Crystal  Space group  Method  Result
InSiS3  P-31m  G0W0@r2SCAN  theoretical band gap by G0W0, as the ionisation rates use it 2.41 eV; holes' onset of fast impact ionisation by G0W0 4.6 eV; lifetime of electrons 15 eV above the conduction bottom by G0W0 0.62 fs
ZrTaO4  C2/m  G0W0@r2SCAN  theoretical band gap by G0W0, as the ionisation rates use it 1.53 eV; lifetime of electrons 15 eV above the conduction bottom by G0W0 1.01 fs